DFT results

Crystal  Space group  System  Method  Remark  Result
ScAl3N4  R3m  -  vdW-DF  -  volume 11.9 Å³/atom
CaSc₂Pt₃  P4/mmm  ε_[001] = -1.5%, uniaxial  MACE-MPA-0 (machine-learned potential)  -  volume 19.1 Å³/atom
Pd2Al  C2/m  -  HISS  -  computed band gap 0.00 eV
B2S2O9  C2  +1.5% biaxial strain in the (001) plane, other dimensions held  DFT-LDA  doubtful  hole mass (harmonic mean over directions) 3.229 m_e
LiAgSn₂Te₂F₂  P-4m2  -  DFT (PBEsol)  -  density 6.447 g/cm³; mean distance to the nearest neighbour 2.662 Å; lattice constant a 4.178 Å; lattice constant c 9.523 Å; mean distance from the Sn site to its 4 nearest neighbours 2.518 Å
Li₈Zn  I4/mmm  -  r2SCAN meta-GGA  -  formation energy -0.04 eV/atom
Sc2HfZr3Al6  C2  -  PET-MAD-S 1.6 (machine-learned potential)  -  volume 19.1 Å³/atom
CrPd₂PtNi₄  P4/mmm  -  AM05+SOC  not the ground state  magnetic moment 0.15 μB/atom
LaIr₂Zn₂  I4/mmm  -  HSE06 hybrid DFT  without LO-TO splitting  highest zone-center phonon 241 cm-1
Sr₂Al₃GaSe₈  Pm  -  DFT (PBEsol)  -  formation energy -1.20 eV/atom
La₂Zn₅Al₃  P-4m2  -  DFT-LDA  -  volume 18.8 Å³/atom
Ni2AgIn4  R-3m  -  DFT (PBEsol)  -  bulk modulus 86 GPa